DFT results

## trigonal Sr4Rh2HfO9 (P321)
DFT-HSE06 results
calculated energy band gap: 3.85 eV

## monoclinic CoPuF5 (C2/c)
DFT-HSE06 results
calculated energy band gap: 3.88 eV

## monoclinic CsCOF3 (P21/c)
DFT-HSE06 results
calculated energy band gap: 8.01 eV

## monoclinic Cs2AmO2F4 (C2/m)
DFT-HSE06 results
calculated energy band gap: 3.70 eV

## rhombohedral SrTiSb2 (R-3m)
DFT-HSE06 results
calculated energy band gap: 0.00 eV

## rhombohedral CeAg8Se6 (R-3)
DFT-HSE06 results
calculated energy band gap: 1.33 eV

## rhombohedral B4C
DFT-r2SCAN results
calculated energy band gap: 1.79 eV
observed: band gap = 2.1 eV (rhombohedral, 298 K, listed as direct)

## rhombohedral TlSrSBr (R3m)
DFT-HSE06 results
calculated energy band gap: 3.41 eV